Q: What does r²SCAN+rVV10 give for AuAlTe2 [Cc]?
A: The bulk/shear modulus ratio is 1.60, the longitudinal elastic wave velocity (vl) is 2.32 km/s, the shear wave velocity is 1.35 km/s, the average sound speed v_avg is 1.50 km/s, the T_Debye is 144 K and the theoretical minimum κL is 0.29 W/m·K.

Q: What does r2SCAN meta-GGA give for Cu4Au3Ga2 [C2/m]?
A: The density of states at the Fermi energy including spin-orbit interaction is 0.27 per eV per atom.

Task: estimate the r²SCAN+U+rVV10 result for triclinic Cl8 K1 Rb2 W1 [P-1].
Answer: average atomic basin volume of rubidium from Bader analysis 27.6 Å^3, average atomic basin volume of potassium from Bader analysis 23.1 Å^3, average atomic basin volume of tungsten from Bader analysis 11.7 Å^3 and average atomic basin volume of chlorine from Bader analysis 32.1 Å^3

Task: estimate the HSE06 hybrid DFT result for monoclinic F6 Pu1 Rb1 Tl2 [P2_1/c].
Answer: computed electronic band gap 2.82 eV